First-principles data

* TiMnRhCo (F-43m): PBEsol+DMFT long-time d-shell moment in the paramagnet (maximum over sites) 3.708 μB, largest unscreened (instantaneous) d-shell local moment 3.838 μB
* Hf6Co4SiGe5 (Cm, No. 8): SOGGA volume 15 Å³ per atom
* Ta3Au(110) surface (P4/mmm, No. 123), slab thickness = 7.1 Å: DFT (r2SCAN) WF 4.6 eV
* GeGa2O4 (Ama2, No. 40), H_{O} center (site 1 of 3), 1 out of 24: hybrid DFT (HSE06) calculated widest band gap in the vicinity of the Fermi level 2.328 eV, calculated gap between the highest occupied and lowest unoccupied levels 1.247 eV, M_tot per cell 1 μB, maximum atom-resolved spin moment 0.083 μB
* CeTi2O6(10-11) surface (P-31m, No. 162), slab thickness = 13.0 Å: SevenNet-l3i5 (machine-learned potential) surface formation energy 0.6 J m-2
* Ba2CuZn (P63/mmc): DFT-PBEsol bulk modulus B 16 GPa
* Sr2AlO4 (I4/mmm), (001) surface, 18.7 Å film: DFT-PBEsol WF 4.2 eV
* Al8P5Bi3 (Pm): evGW0@r2SCAN calculated E_gap 0.5 eV